Simulation summary

Task: estimate the HSE06 on r2SCAN geometries result for an In atom (with a share of the trapped electrons; neighbours O at 2.11, 2.14 and 2.37 Å; nearest metal In at 3.08 Å; 1.81 Å from the defect) at an O vacancy (charge 0; the missing O was bonded to 2 In and 1 Ga; nearest metals In at 1.7 Å, In at 1.8 Å, Ga at 2.4 Å, Ga at 3.5 Å and In at 3.7 Å) in melt-quenched amorphous InGaZnO4 (quench rate 270 K/ps) (remark: such values missed their lab check, which had only other elements; a learned potential made the glass; includes a lasting rearrangement of the glass).
Answer: indium-115 quadrupolar coupling C_Q 401 MHz and EFG asymmetry parameter η 0.57